compound, space group, system, method, frequency of the lowest Γ-point optical mode (negative values denote imaginary frequencies) [cm-1]
monoclinic Mo2SSe2Te3W, #8, -3% (001) biaxial strain, r²SCAN+rVV10, 87.74